Computed values

PBEsol run on CoPt2 in P-62m, Au substituting for Pt (12-fold site), 1 in 18 (remark: doubtful: the average over energy may be far from the value at the Fermi level itself, and can even change the other way) finished: spin polarization near E_F = -54.74 %
HSE06 run on SrCuGe in No. 187, Fe_Cu, 1-in-8 replacement finished: spin polarization near E_F = 15.46 %, total spin magnetic moment of the cell = 2.579 Bohr magnetons, largest local magnetic moment (spin contribution) = 3.233 Bohr magnetons
r²SCAN run on L21 FeCo2Ge, Sb_Ge, 1-in-8 replacement (remark: doubtful) finished: spin polarization near E_F = -5.83 %
PBEsol run on LiTiFePt in No. 216 (remark: doubtful) finished: spin polarization near E_F = -38.82 %, largest local magnetic moment (spin contribution) = 0.604 Bohr magnetons
PBEsol run on IrCo3Al4 in No. 123, Al_Co (q = 0) (site 3 of 3), 32 atoms per supercell finished: spin polarization near E_F = 1.90 %, total spin magnetic moment of the cell = 0.432 Bohr magnetons, largest local magnetic moment (spin contribution) = 0.122 Bohr magnetons
LDA run on chromium sesquiselenide in No. 163, Zn_Cr (site 2 of 3), 1-in-16 replacement (remark: doubtful: the average over energy may be far from the value at the Fermi level itself, and can even change the other way) finished: spin polarization near E_F = 84.78 %
PBEsol run on Mg2MnAu9 in P4/mmm, neutral Au vacancy (site 1 of 4), 24-atom cell finished: spin polarization near E_F = -16.13 %, total spin magnetic moment of the cell = 9.184 Bohr magnetons, largest local magnetic moment (spin contribution) = 4.226 Bohr magnetons
PBEsol run on MnFe2Al3, (101)-oriented film, ~8 Å slab cut parallel to {310} of the cubic parent structure, with Ga occupying the outermost Al sites (remark: doubtful) finished: spin polarization near E_F = -47.83 %
PBEsol run on TmAg2In in Fm-3m, (110) surface, 9.7 Å film (remark: doubtful) finished: spin polarization near E_F = -79.61 %
LDA run on K2IrO4 in C2/m, (001) surface, 17.4 Å film (remark: doubtful: the smearing may have much effect on the result) finished: spin polarization near E_F = 69.40 %, largest local magnetic moment (spin contribution) = 0.371 Bohr magnetons
r²SCAN run on ordered MnAs0.5Sb0.5(11-20) surface in No. 187, 3.7-Å-thick slab (remark: doubtful) finished: spin polarization near E_F = 23.29 %
TM run on Y2Co3Ge in No. 166, C_i (q = 0), 24 atoms per supercell finished: spin polarization near E_F = -9.93 %, total spin magnetic moment of the cell = 2.425 Bohr magnetons, largest local magnetic moment (spin contribution) = 1.026 Bohr magnetons
PBEsol run on Rh2Ni2AsP in No. 99, Rh_As (q = 0), 24 atoms per supercell finished: spin polarization near E_F = -5.60 %, total spin magnetic moment of the cell = 2.232 Bohr magnetons, largest local magnetic moment (spin contribution) = 0.732 Bohr magnetons
PBEsol run on VAl12(001) surface in No. 204, 7.5-Å-thick slab finished: spin polarization near E_F = 1.17 %, largest local magnetic moment (spin contribution) = 0.602 Bohr magnetons
r²SCAN+rVV10 run on Co6BSn2(111) surface in No. 225, 4.3-Å-thick slab (remark: doubtful) finished: spin polarization near E_F = -12.77 %
PBEsol run on Fe2Co in Fmmm, (001) surface, 17.8 Å film finished: spin polarization near E_F = -40.97 %, largest local magnetic moment (spin contribution) = 2.632 Bohr magnetons